DFT results

| crystal | case | theory | quadrupole coupling eQVzz/h of ⁶⁹Ga [MHz] | net spin on the atom (in its Voronoi cell) [electrons] |
|---|---|---|---|---|
| wurtzite GaN | complex formed by magnesium on the gallium site and cadmium on the gallium site, charge -1, spin 1/2, about Cs symmetry, nucleus: Ga with 4 N at 1.93 to 1.96 Å, 5.12 Å from the atom with the most spin, mean of 2 alike | r²SCAN on HSE06 geometries | 4.41 | 0.002 |